## α-cristobalite SiO2(101) surface with 4.9 single silanol groups per nm², band of the rock of CH2 bonded to two C (the 4th highest in wavenumber of 5 such; one mode per cell) at the reacting site after the step O-H* + Ir(EtCp)(cod) → O-Ir(cod)* + EtCpH (cod = 1,5-cyclooctadiene), A_cell = 1.6 nm²
r2SCAN+rVV10 results
remark: the product may have lower forms
share of the named motion in the band: 62 %